DFT results

DFT-PBEsol run on Y2ZnSiN4 (space group No. 6) finished: calculated band gap = 1.3 eV
r2SCAN+SOC run on Ta2Nb5 (space group No. 166) finished: calculated band gap = 0.0 eV
DFT (LDA) run on Sc2BiO2 (space group No. 139), (101)-oriented surface, slab thickness = 10.5 Å finished: calculated band gap = 0.0 eV
HISS run on BaTaRhO6 (space group No. 149), (11-20)-oriented surface, slab thickness = 7.9 Å finished: calculated band gap = 2.1 eV
DFT-HSE06 run on Ru4CuAl5, (110) thin film, ~9 Å thick ({310} of the parent cubic lattice), outermost Ru replaced by Ni finished: calculated band gap = 0.0 eV
r2SCAN+rVV10 run on B4PAs2Sb (space group No. 160) finished: calculated band gap = 0.7 eV
DFT-HSE06 run on ordered Cs0.25Li0.75Ta0.25Nb0.75S3 (space group No. 148) finished: calculated band gap = 0.4 eV
DFT-HSE06 run on In2AlAsSb2 (space group No. 119), (100)-oriented surface, slab thickness = 6.6 Å finished: calculated band gap = 0.6 eV
DFT-HSE06 run on Cs2VOF5 (space group No. 107), (100)-oriented surface, slab thickness = 6.2 Å finished: calculated band gap = 5.0 eV
WC run on MgLaYAg (space group No. 99) finished: calculated band gap = 0.0 eV
DFT-HSE06 run on VNi3 (space group No. 194), (10-10)-oriented surface, slab thickness = 8.5 Å finished: calculated band gap = 0.0 eV
DFT-PBEsol run on Sc2FeSi2 (space group No. 12) finished: calculated band gap = 0.0 eV